DFT results

Crystal	Symmetry	System	Method	Surface energy per unit area [J m-2]
TaAu$_2$CuTe$_4$(112)	P$\bar{4}$2c	-	DFT (r2SCAN)	0.4
CdGeS$_2$(10$\bar{1}$1)	R$\bar{3}$m	-	r2SCAN+rVV10	0.5
Ga$_2$GeSe(102)	I$\bar{4}$2d	-	r2SCAN+rVV10	0.8
BeCrNdB$_3$(221)	Cmmm	-	DFT (r2SCAN)	2.0
Ba$_2$KSiO$_4$F(110)	I4/mcm	-	DFT (r2SCAN)	0.7
Rh$_2$As(111)	Fm$\bar{3}$m	-	DFT (r2SCAN)	1.6
Zn$_3$Ag(11$\bar{2}$0)	P6$_3$/mmc	-	DFT (r2SCAN)	0.9
MnCoZn2	Immm	(010) surface	DFT (r2SCAN)	1.7